DFT results

| Formula | Space group | Case | Functional | Remark | Result | measured |
|---|---|---|---|---|---|---|
| silicon carbide | #187 | (0001) biaxial strain, ε = +1.2% | GFN1-xTB (tight binding) | doubtful | hole mass (harmonic mean over directions) 1.740 m_e | unstrained SiC (α, hexagonal, P63mc): hole mass = 1 m_e |
| Y3BiO4Se2 | #38 | (010) biaxial strain, ε = +0.5% | r2SCAN | doubtful: the k-points may have missed a band edge, or a crossing of bands | hole mass (harmonic mean over directions) 0.737 m_e | - |
| cubic BaCl2 | Fm-3m | +1.5% uniaxial strain along [001], other dimensions held | GLLB-SC | - | hole mass (harmonic mean over directions) 1.336 m_e | - |
| ScGaAlN3 | #156 | - | PBE | - | hole mass (harmonic mean over directions) 0.680 m_e; shear modulus (Hill average) 128.9 GPa; Young's modulus (Hill average) 322.2 GPa; elastic constant C11 440.1 GPa; elastic constant C12 122.6 GPa | - |
| Ba3ZrTi2O9 | Amm2 | - | TPSS | doubtful | hole mass (harmonic mean over directions) 1.424 m_e | - |
| Pb2BiTaO6 | #38 | - | PBEsol | - | hole mass (harmonic mean over directions) 0.592 m_e | - |
| Pb2CaI6 | P3m1 | +1.5% biaxial strain in the (0001) plane, other dimensions held | PBE+D3(BJ) | - | hole mass (harmonic mean over directions) 1.017 m_e; energy relative to the unstrained cell 1.909 meV/atom; mean in-plane stress, positive in tension 0.504 GPa | - |
| HfSnN2F2 | P-4m2 | - | rVV10 | - | hole mass (harmonic mean over directions) 1.633 m_e | - |
| ilmenite-type MnNiO3 | - | (11-20) biaxial strain, ε = -0.8% | PBEsol | doubtful | hole mass (harmonic mean over directions) 1.410 m_e | - |
| ScInGa2O6 | R3 | +2.25% biaxial strain in the (0001) plane | PBEsol | doubtful | hole mass (harmonic mean over directions) 2.085 m_e | - |
| PbSrZr2O6 | #225 | - | LDA | doubtful | hole mass (harmonic mean over directions) 1.443 m_e | - |
| Cs2Pb2ClBr5 | #42 | under biaxial strain of -2.4% in the (010) plane, other dimensions fixed | LDA | - | hole mass (harmonic mean over directions) 0.206 m_e; energy relative to the unstrained cell 7.959 meV/atom; mean in-plane stress, positive in tension -1.583 GPa | - |
| SrCaZr2O6 | I-42m | - | LDA | doubtful | hole mass (harmonic mean over directions) 0.916 m_e | - |
| Li2TaNbO6 | #148 | - | LDA | - | hole mass (harmonic mean over directions) 1.579 m_e; shear modulus (Hill average) 103.0 GPa; Young's modulus (Hill average) 254.4 GPa; elastic constant C11 287.4 GPa; elastic constant C12 59.31 GPa | - |
| BiSbTe3 | #5 | - | GLLB-SC | doubtful | hole mass (harmonic mean over directions) 0.392 m_e | BiSbTe3 (R-3m): hole mass = 0.14 m_e (single crystal, cyclotron mass, field normal to sample surface, p-type metallic sample, Shubnikov-de Haas oscillations) |
| CuGaCl4 | #65 | at 2 GPa | PBEsol | doubtful: the gap is so narrow that the bands may be inverted | hole mass (harmonic mean over directions) 1.924 m_e | - |
| Al6PAs3Sb2 | #156 | at 2 GPa | r2SCAN | - | hole mass (harmonic mean over directions) 0.291 m_e | - |
| Cs2Ag2TiSe4 | #132 | lattice parameters set to Cs2Ag2TiS4 values | LDA | - | hole mass (harmonic mean over directions) 0.424 m_e | - |
| KAgI2 | P-3m1 | - | PBEsol | - | hole mass (harmonic mean over directions) 0.775 m_e | - |
| cubic zinc sulfide | - | (001) biaxial strain, ε = -2.4% | PBE | - | hole mass (harmonic mean over directions) 0.367 m_e; energy relative to the unstrained cell 7.014 meV/atom; mean in-plane stress, positive in tension -2.272 GPa | unstrained ZnS (zincblende, F-43m): hole mass = 0.59 m_e (300 K) |
| aluminum hydride | #167 | (0001) biaxial strain, ε = -2.4% | LDA | - | hole mass (harmonic mean over directions) 0.959 m_e | - |
| lead zirconate | #87 | - | r2SCAN | - | hole mass (harmonic mean over directions) 1.129 m_e | - |
| CaSnHf2O6 | #123 | - | PBEsol | doubtful | hole mass (harmonic mean over directions) 1.517 m_e | - |
| Pt3ZnO6 | Cmmm | +1% uniaxial strain along [100] | PBEsol | doubtful | hole mass (harmonic mean over directions) 0.852 m_e | - |